Calculated properties

Formula, Case, Method, Remark, Height of P relative to the top atomic plane of the clean surface [Å], Minimum P–Si interatomic distance [Å], Minimum P–Ti interatomic distance [Å], Bader charge of the phosphorus atom [e]
subsurface interstitial P under the Si/Ti-terminated C54-TiSi2(131) surface, "axes a < b < c, 1.4 P atoms/nm², most stable site 2.15 to 4.3 Å deep", rev-vdW-DF2, "metastable, as a structure with a displaced host atom lies over 1 eV lower", -3.41, 2.20, 2.25, -1.43